{"compound": "Ba2PbF6 (barium lead fluoride)", "space_group": "Immm", "system": "ε_biax = +1.6% in the (010) plane", "method": "HSE06", "calculated smallest valence-to-conduction band gap at the same k-point [eV]": 6.704, "strain energy Es [meV atom⁻¹]": 3.068, "mean in-plane stress (negative in compression) [GPa]": 1.595}
{"compound": "Ga2In2N3As", "space_group": "Pmm2", "method": "HSE03", "volume [Å³/atom]": 16}
{"compound": "LaPt3B (lanthanum platinum boride)", "space_group": "P4mm", "method": "LDA", "ΔHf [eV atom⁻¹]": -0.9}
{"compound": "VNi5", "space_group": "C2/m", "system": "+1.5% uniaxial strain along [001], other dimensions held", "method": "PBEsol", "remark": "without LO-TO splitting", "highest phonon wavenumber at q = 0 (without LO–TO splitting) [cm-1]": 278}
{"compound": "ordered Ga0.25Al0.75As0.25Sb0.75", "space_group": "P3m1", "system": "under uniaxial strain of -1.2% in the [0001] direction", "method": "optB88-vdW", "volume [Å³/atom]": 29}
{"compound": "SrSn3Se4 (strontium tin selenide)", "space_group": "Cmmm", "method": "HSE06", "remark": "doubtful: the gap is so narrow that the bands may be inverted", "conduction-band effective mass [m₀]": 0.07}
{"compound": "ordered Ba1.5Sr0.5SnS4", "space_group": "C2", "method": "PBEsol", "K0 [GPa]": 32}
{"compound": "AlBNP", "space_group": "Pmm2", "system": "ε_biax = -1% in the (010) plane", "method": "PBEsol", "volume [Å³/atom]": 11}
{"compound": "B5P3AsSb", "space_group": "R3m", "method": "GFN1-xTB (tight binding)", "remark": "without LO-TO splitting", "highest phonon wavenumber at q = 0 (without LO–TO splitting) [cm-1]": 780}
{"compound": "Ga2ZnGeN4", "space_group": "I-4", "method": "HSE06", "density [g/cm³]": 6.104, "mean nearest-neighbour distance [Å]": 1.908, "unit-cell parameter a [Å]": 4.485, "c [Å]": 9.021, "average Ga-site bond length (4 nearest neighbors) [Å]": 1.947}
{"compound": "ScSO", "space_group": "Cm", "method": "r²SCAN", "density [g/cm³]": 3.326, "mean nearest-neighbour distance [Å]": 2.010, "average O nearest-neighbor distance [Å]": 1.874, "average S nearest-neighbor distance [Å]": 2.116}
{"compound": "ordered Mg0.2Hg0.8Se", "space_group": "I-4", "method": "r²SCAN", "remark": "without LO-TO splitting", "highest phonon wavenumber at q = 0 (without LO–TO splitting) [cm-1]": 271}